Calculated properties

Task: estimate the HSE result for orthorhombic Pb₃SnSSe₃ in Amm2, no. 38.
Answer: calculated largest gap near E_F 0.424 eV and calculated HOMO-LUMO gap 0.424 eV

Task: estimate the HISS result for substitutional selenium on the oxygen site (3-fold site) in rhombohedral ZnMn₂SnO₆ in R3, no. 146 (1 in every 24 substituted).
Answer: calculated largest gap near E_F 0.623 eV, calculated HOMO-LUMO gap 0.541 eV, total magnetization of the cell 32 μ_B and maximum atom-resolved spin moment 3.706 μ_B

Q: What does DFT-LDA give for orthorhombic BaScAuTe₃ in Cmcm, no. 63?
A: The calculated largest gap near E_F is 0.208 eV and the calculated HOMO-LUMO gap is 0.208 eV.

Q: What does sX-LDA give for a 2D sheet of In₃Ga₃STe₅?
A: The calculated largest gap near E_F is 1.568 eV and the calculated HOMO-LUMO gap is 1.568 eV.

Task: estimate the r2SCAN+D3(BJ)-ATM result for the neutral scandium vacancy (site 3 of 5) in monoclinic YSc₅AlN₇ in Cm, no. 8 (42-atom supercell) (remark: doubtful: the moment doesn't fit the electron count, so bands are partly filled on this k-mesh).
Answer: calculated largest gap near E_F 0.745 eV and calculated HOMO-LUMO gap 0.000 eV

Task: estimate the HSE result for substitutional silicon on the arsenic site (site 3 of 5) in monoclinic In₃Al₃PAs₅ in Pm, no. 6 (1 in every 10 substituted) (remark: doubtful).
Answer: calculated largest gap near E_F 1.031 eV, total magnetization of the cell 0.000 μ_B and maximum atom-resolved spin moment 0.000 μ_B

Q: What does GGA-PBEsol give for a neutral lanthanum-on-scandium antisite (site 2 of 2) in trigonal LaLuSc₂Se₆ in P3m1, no. 156 (30-atom supercell)?
A: The calculated largest gap near E_F is 0.806 eV and the calculated HOMO-LUMO gap is 0.806 eV.

Task: estimate the r²SCAN result for neutral interstitial phosphorus in tetragonal BPSe₄ in I-4, no. 82 (30-atom supercell) (remark: doubtful: the run may have ended in a false, metastable or unconverged electronic or spin state).
Answer: calculated largest gap near E_F 1.070 eV and calculated HOMO-LUMO gap 0.000 eV

Q: What does r2SCAN+rVV10 give for the neutral oxygen vacancy (site 1 of 4) in monoclinic ScInGe₂O₇ in C2, no. 5 (33-atom supercell)?
A: The calculated largest gap near E_F is 2.822 eV and the calculated HOMO-LUMO gap is 2.822 eV.

Q: What does HSE give for Bi substituting for Hf in tetragonal SrHfO3 in I4/mcm (1 in 8)?
A: The calculated largest gap near E_F is 2.423 eV and the calculated HOMO-LUMO gap is 0.000 eV.
In the lab, undoped SrHfO3 (cubic perovskite, Pm-3m) shows a band gap of 6.1 eV.

Task: estimate the MGGAC result for monoclinic MoReS₄ in Pm, no. 6 (remark: doubtful).
Answer: calculated largest gap near E_F 0.423 eV

Task: estimate the HLE16 result for orthorhombic Ti₂Pd₂InSb in Fdd2, no. 43.
Answer: calculated largest gap near E_F 0.326 eV and calculated HOMO-LUMO gap 0.326 eV

Task: estimate the HSE06+D3(BJ) result for the neutral bismuth vacancy (site 2 of 5) in triclinic Bi₅SbS₄Te₅ in P1, no. 1 (30-atom supercell).
Answer: calculated largest gap near E_F 0.831 eV and calculated HOMO-LUMO gap 0.000 eV

Task: estimate the SCAN0 result for substitutional cobalt on the bismuth site in tetragonal Bi₂O₂Se (bismuth oxyselenide) in I4/mmm, no. 139 (1 in every 10 substituted).
Answer: calculated largest gap near E_F 1.785 eV, calculated HOMO-LUMO gap 1.785 eV, total magnetization of the cell 2 μ_B and maximum atom-resolved spin moment 1.986 μ_B

Task: estimate the DD-PBE0 result for Be substituting for B in CdB2GeO6 in R-3 (1 in 8).
Answer: calculated largest gap near E_F 4.570 eV, calculated HOMO-LUMO gap 1.617 eV, total magnetization of the cell 1 μ_B and maximum atom-resolved spin moment 0.258 μ_B

Q: What does GGA-PBEsol give for substitutional selenium on the oxygen site in inverse perovskite Sr₃GeO in Pnma, no. 62 (1 in every 8 substituted)?
A: The calculated largest gap near E_F is 0.580 eV and the calculated HOMO-LUMO gap is 0.580 eV.

Task: estimate the DD-r2SCANH result for the neutral sodium vacancy (3-fold site) in triclinic Na₃MgHP₂O₈ in P-1, no. 2 (45-atom supercell).
Answer: calculated largest gap near E_F 7.151 eV, calculated HOMO-LUMO gap 2.017 eV, total magnetization of the cell 1 μ_B and maximum atom-resolved spin moment 0.376 μ_B

Q: What does MS0 give for monoclinic Ga₃AlP₂Sb₂ in C2, no. 5?
A: The calculated largest gap near E_F is 1.277 eV and the calculated HOMO-LUMO gap is 1.277 eV.

Task: estimate the B1WC result for substitutional antimony on the tellurium site in monoclinic Ag₂Al₂Se₃Te in C2, no. 5 (1 in every 4 substituted) (remark: doubtful).
Answer: calculated largest gap near E_F 0.977 eV

Task: estimate the optB88-vdW result for rhombohedral KPF₆ (potassium hexafluorophosphate) in R-3, no. 148.
Answer: calculated largest gap near E_F 7.591 eV and calculated HOMO-LUMO gap 7.591 eV

Q: What does HSE give for a neutral Pt-on-Br antisite in Cs2PtCl2Br2 in Pmm2 (28-atom cell)?
A: The calculated largest gap near E_F is 1.741 eV, the calculated HOMO-LUMO gap is 1.741 eV, the total magnetization of the cell is 1 μ_B and the maximum atom-resolved spin moment is 0.701 μ_B.

Q: What does HSE give for substitutional phosphorus on the arsenic site (site 2 of 6) in trigonal InAl₂As₃ in P3m1, no. 156 (1 in every 24 substituted)?
A: The calculated largest gap near E_F is 1.660 eV and the calculated HOMO-LUMO gap is 1.660 eV.

Task: estimate the DD-r2SCANH result for K2MgH4Cr2O10 in P-1.
Answer: calculated largest gap near E_F 6.489 eV and calculated HOMO-LUMO gap 6.489 eV

Q: What does HSE give for neutral oxygen in an interstitial position in hexagonal Ba₃As₂P in P-62m, no. 189 (36-atom supercell)?
A: The calculated largest gap near E_F is 0.913 eV and the calculated HOMO-LUMO gap is 0.913 eV.

Task: estimate the HSE result for substitutional zinc on the gallium site (site 1 of 2) in monoclinic InGa₃Al₂As₆ in C2, no. 5 (1 in every 12 substituted).
Answer: calculated largest gap near E_F 1.514 eV and calculated HOMO-LUMO gap 0.000 eV

Q: What does r2SCAN50 give for monoclinic KTcCl₃ in Cc, no. 9?
A: The calculated largest gap near E_F is 6.710 eV and the calculated HOMO-LUMO gap is 6.710 eV.

Q: What does GGA-PBEsol give for chalcopyrite-type CuPN₂?
A: The calculated largest gap near E_F is 1.764 eV and the calculated HOMO-LUMO gap is 1.764 eV.

Task: estimate the r²SCAN result for the neutral oxygen vacancy (3-fold site) in monoclinic NiVO₄ in C2/c, no. 15 (36-atom supercell).
Answer: calculated largest gap near E_F 0.320 eV and calculated HOMO-LUMO gap 0.083 eV

Task: estimate the HSE result for the neutral oxygen vacancy in orthorhombic ScNiNO in Pmmm, no. 47 (32-atom supercell).
Answer: calculated largest gap near E_F 2.062 eV, calculated HOMO-LUMO gap 2.062 eV, total magnetization of the cell 0.000 μ_B and maximum atom-resolved spin moment 1.660 μ_B

Task: estimate the PBE0 result for a neutral P-on-Sb antisite (site 1 of 2) in In3Ga2P2Sb3 in C2 (30-atom cell).
Answer: calculated largest gap near E_F 1.302 eV and calculated HOMO-LUMO gap 1.302 eV

Q: What does HSE give for Cd substituting for Ag in BaScAgS2Se in Cmcm (1 in 6)?
A: The calculated largest gap near E_F is 1.954 eV and the calculated HOMO-LUMO gap is 0.000 eV.

Q: What does r2SCAN+D3(BJ) give for the neutral arsenic vacancy (next to 1 Ga and 3 In) in monoclinic In₅Ga₂P₄As₃ in Cm, no. 8 (42-atom supercell)?
A: The calculated largest gap near E_F is 0.843 eV and the calculated HOMO-LUMO gap is 0.000 eV.